Computed values

According to ωB97X-D3(BJ), the gas-phase protolysis RhCl(CO)2 + PH3 → Rh(PH2)(CO)2 + HCl has an entropy change of the reaction at 298 K and 1 bar of -3.2 J/(mol K) and a ZPE correction to ΔH_rxn of -3.6 kJ mol⁻¹.
According to RPBE ΔSCF on r2SCAN+rVV10 geometries, an N atom (bonded to C and W, and to Si of the surface) of intact adsorbed W(NtBu)2(NMe2)2 on clean NiSi(010) surface (indexed in Pnma with b as the shortest axis) (0.44 nm⁻² coverage) (remark: its lab check passed, but had no case like this; the thin slab distorts; the surface is metastable, as it has a lower form; partly dissociated, with a bond stretched by over 18%) has a N 1s binding energy (referenced to the Fermi level, calibrated to one measured line) of 397.45 eV.
According to a mean-field microkinetic model on r2SCAN+rVV10//rev-vdW-DF2 (worse than guessing on published processes), Rh-on-Rh(100) thermal ALD with bis(ethylene)(cyclopentadienyl)rhodium dosed before H2O in each cycle (doses: 10 Pa for 2 s then 100 Pa for 10 s, with 5 s purges) (remark: this model missed its lab check; the precursor already loosens a ligand as it lands; the model has no sink for the precursor's carbon, so any that stays limits growth; no sign that the precursor is stable; saturation is unsure, as dense layers rebuild the surface) has an upper temperature limit of the ALD window (scanned from 50 to 400 °C) of 400 °C.
At the r2SCAN+rVV10//rev-vdW-DF2 level, the reaction CH2CC* → CHCC* + H* on Hf/N-terminated HfN(100) (remark: not checked against measurements) shows an energy of reaction with all species adsorbed separately of 0.14 eV.
According to r2SCAN+rVV10//rev-vdW-DF2, CH3OH* → CH2OH* + H* on Mo(110) already carrying 2.9 × 10¹⁴ (CH3)3CN/cm² (slab cell with a surface area of 1.75 nm²) (remark: the same calculation in rev-vdW-DF2 missed its lab check on clean surfaces' barriers) has an activation barrier relative to the adsorbed reactant of 0.86 eV, a reverse activation barrier from the separately adsorbed products of 1.72 eV and a saddle-point energy with respect to the gaseous reactant of 0.29 eV.
At the DFT-r2SCAN level, an O atom (bonded to 1 Ga and 3 Zn at 1.87 to 2.23 Å) in non-crystalline Ga-Zn oxide of metal composition Ga:Zn = 1:1 (undefected host, quenched structure no. 3) (remark: such values missed their lab check; a learned potential made the glass) shows a ¹⁷O QCC (C_Q) of -2.45 MHz and a quadrupolar asymmetry parameter ηQ of 0.70.
According to PBEsol ΔSCF on r2SCAN+rVV10 geometries, a C atom (in C9H24HfN3; bonded to 3 H and C; one of 3 alike) of the adsorbed product of the step O-H* + Hf(NEtMe)4 → O-Hf(NEtMe)3* + HNEtMe on chlorinated α-Al2O3 (0001), terminal Cl at 5.1 nm⁻², bridging OH at 5.1 nm⁻² (0.73 nm⁻² coverage) (remark: not checked against measurements; the product may have lower forms) has a C 1s core-level shift (CLS) relative to the C atom with 3 H and one C as nearest neighbors in the free Hf(NEtMe)4 molecule of 1.02 eV.
At the PBEsol ΔSCF on r2SCAN+rVV10 geometries level, an F atom (bonded to Si; accepting an H bond from O) of intact adsorbed SiF4 on hydroxylated monoclinic ZrO2(-111) surface (4.5 bridging OH/nm²) (0.75 nm⁻² coverage) (remark: its lab check passed, but had no case like this; a bond of the surface opens) shows a F 1s core-level binding energy (CLBE, from the surface's pre-adsorption vacuum level, aligned to one measured peak) of 690.05 eV.